Si dangling bond with mixed Ge/O/Si backbonding near the interface of a HfO2/SiO2 stack on Si0.5Ge0.5(001) pseudomorphic to Si, 0.4 Å into the Si0.5Ge0.5 from interface 4, the lower (001) face of Si0.5Ge0.5 against SiO2, total charge 0, reaction: Si-H + HF → Si-F + H2
functional: RPBE + transition-state theory with a kT/h prefactor
remark: one path at one site in one model; not checked against measurements
log10 of the zero-point-corrected forward rate per second (at 125 °C): -3.8
log10 of the zero-point-corrected forward rate per second (at 400 °C): 3.3
log10 of the zero-point-corrected reverse rate per second (at 125 °C): -16.7
log10 of the zero-point-corrected reverse rate per second (at 400 °C): -4.4

Re (P63/mmc), free-standing 2.95 nm thick (10-11) film, 28 atomic layers, both faces Re-terminated and cut 0.35 Å above the next layer, 300 K, current along [11-2-3]
functional: PBEsol + non-self-consistent spin-orbit coupling on rescaled r2SCAN geometries
remark: not checked against measurements
ballistic conductance per width (Fermi level shifted by -0.2 eV): 25.2 G₀/nm
ballistic conductance per width (Fermi level shifted by -0.1 eV): 21.1 G₀/nm
ballistic conductance per width (Fermi level shifted by +0.1 eV): 17.1 G₀/nm
ballistic conductance per width (Fermi level shifted by +0.2 eV): 18.4 G₀/nm

initially clean W(110) with 7.1 O atoms added per nm², recoil ejection of W from the surface, W kicked along the outward surface normal, bonded to the surface by 10 W-W and 2 W-O bonds, 1.15 Å beneath the topmost atom, 0.85 nm² supercell, T = 0 K
functional: r²SCAN
remark: this method missed its lab check on differences between elements' cohesive energies; the free atom's calculated spin isn't the real one's
frozen-atom removal energy (to take neutral W far away with every atom frozen): 11.37 eV

gas-phase dissociative ionization e⁻ + AsH2(NMe2) → AsH2 + NMe2⁺ (rearranged) + 2 e⁻
functional: B2GP-PLYP-D3(BJ)//ωB97X-D3(BJ)
remark: not checked against measurements
thermochemical threshold energy at 0 K: 8.02 eV